Computed values

| Crystal | Symmetry | System | Theory | Theoretical bandgap [eV] | expt. |
|---|---|---|---|---|---|
| TaWMo2 | Imm2 | (010) surface, 4.5 Å film | r2SCAN+SOC | 0.00 | - |
| Zr5Mo | P4/mmm | - | HSE06 | 0.00 | - |
| Rh2CuAl | Fm-3m | (110) surface, 8.3 Å film | HSE06 | 0.00 | - |
| BaMgAg(001) slab | Pnma | film thickness 4.5 Å | r2SCAN | 0.00 | - |
| Ba2Co2SiGe | Imma | - | r2SCAN | 0.00 | - |
| Pt2NiSi4 | R-3m | - | HISS | 0.00 | - |
| Hf4Ti2SiGe3 | Amm2 | - | LDA | 0.00 | - |
| RhPt2Ni2Al5(110) slab | P4/mmm | film thickness 6.2 Å | HSE06 | 0.00 | - |
| iron tetraphosphide(010) slab | C2221 | film thickness 10.1 Å | HISS | 1.59 | bulk FeP4 (monoclinic, P21/c): band gap = 0.32 eV (300 K, thermal gap, twice the resistivity activation energy, resistivity vs temperature) |
| OsGa2(001) slab | Fddd | film thickness 4.3 Å | HISS | 0.00 | - |
| Ni6SbTe2(100) slab | I4mm | film thickness 7.5 Å | r2SCAN | 0.00 | - |
| La2ScInO6 | P21/c | (010) surface, 8.5 Å film | LDA | 2.55 | - |
| MgTaPt2 | - | (110) film, about 12 Å thick, with Cd for the outermost Mg | HSE06 | 0.00 | - |
| Pd3S2(0001) slab | R32 | film thickness 10.3 Å | LDA | 0.00 | - |
| CdSn4Te5(001) slab | I4/mmm | film thickness 15.5 Å | PBEsol | 0.00 | - |
| Nb2IrAl3 | - | (10-10)-oriented film, ≈9-Å-thick layer with the outermost Al substituted by Co, indices in the ordered crystal's lattice basis | HISS | 0.00 | - |
| HfZrNi3 | Cmc21 | - | PBEsol | 0.00 | - |
| AuInBi | R-3m | - | HSE06 | 0.00 | - |
| protactinium(IV) chloride | - | (001)-oriented film, thickness ~8 Å, I replacing the outermost Cl atoms | HISS | 2.95 | - |
| La5YAg4 | P4/mmm | (101) surface, 11.0 Å film | optB88-vdW | 0.00 | - |